Calculated properties

According to HSE, Mo on Y's site in YAG (Y3Al5O12) (Ia-3d) has a ZPL energy for hole capture by the 0 charge state of 3.82 eV, a relaxation energy E_rel (hole capture, initial charge 0) of 1.35 eV, an average phonon energy ⟨ħω⟩ for hole trapping at a defect of charge 0 of 58 meV, a lower bound on the HR factor for hole capture at charge 0 of 23.1, a classical barrier for nonradiative hole capture in charge state 0 of 1.13 eV and a peak photon energy emitted if hole capture by the 0 charge state is radiative of 2.47 eV.
At the r2SCAN with HSE06 band edges + a polaron self-interaction correction level, an Y dopant on a Ti site (Y_Ti) in tetragonal barium titanate (No. 99) (remark: the perfect host is probably unstable at 0 K; this method missed its lab check on levels) shows a ZPL position for electron capture by a center of charge 0 of 2.95 eV, a lattice relaxation energy for electron capture by the 0 charge state of 0.84 eV, an average phonon energy ⟨ħω⟩ for electron trapping at a defect of charge 0 of 58 meV, a Huang–Rhys factor S (lower bound, electron capture, q = 0) of 14.5, a classical electron capture barrier for charge state 0 of 1.33 eV and an emission bandwidth at 300 K for electron capture by a center of charge 0 of 0.58 eV.